Simulation summary

| Formula | Symmetry | Method | Result |
|---|---|---|---|
| Sc6AlSb2 | P-62m | r2SCAN | reflection dip wavelength λ_dip 480 nm; dip reflectance 36 % |
| Sr3Mn2RhO9 | P-3m1 | HSE06 | theoretical Eg 0.00 eV |
| AlSi2Zr2 | C2/c | r2SCAN | absorptive part of the interband relative permittivity at 0.5 eV 64; absorptive part of the interband relative permittivity at 0.75 eV 37; absorptive part of the interband relative permittivity at 1 eV 33; absorptive part of the interband relative permittivity at 1.25 eV 28; absorptive part of the interband relative permittivity at 1.5 eV 24; absorptive part of the interband relative permittivity at 2 eV 18 |
| Cr2I6V | C2/m | r2SCAN+U+rVV10 shifted to the HSE06 gap | theoretical offset of the absorption onset above the band gap 0.18 eV; direct absorption edge (α = 10 μm⁻¹) 2.04 eV; linear absorption coefficient (direct transitions, 589 nm) 9.3 per μm; ideal PCE at 0.5 μm absorber thickness (direct transitions only) 22.9 % |
| Al13Ga3 | Amm2 | r2SCAN | Ga–Al nearest-neighbor distance 2.80 Å; dNN(Al–Al) 2.81 Å |
| AgPd5Se8 | F-43m | r2SCAN | V/N 21.6 Å3/atom |
| BaBr2CeI2 | C2/c | r2SCAN+U | V/N 38.4 Å3/atom |
| Ga4LaRh | Pmma | r2SCAN | lanthanum electric field gradient (Vzz) 4.71 ×10²¹ V/m²; asymmetry parameter of the electric field gradient at La 0.89; magnitude of e²qQ/h at the La site 23.4 MHz; highest La NQR frequency 4.60 MHz; rhodium electric field gradient (Vzz) -2.71 ×10²¹ V/m²; asymmetry parameter of the electric field gradient at Rh 0.23 |
| Na6MnF8 | Fm-3m | r2SCAN+U | ΔHf -2.96 eV/atom |
| CaO6PuY | P-31c | r2SCAN | V/N 14.8 Å3/atom |
| AcCoO5Sr2 | I4/mcm | r2SCAN+U | VB1–VB2 splitting in the spin channel of the VBM 0.04 eV |
| Hf3Pt12Zn | P4/mmm | r2SCAN | V/N 15.8 Å3/atom |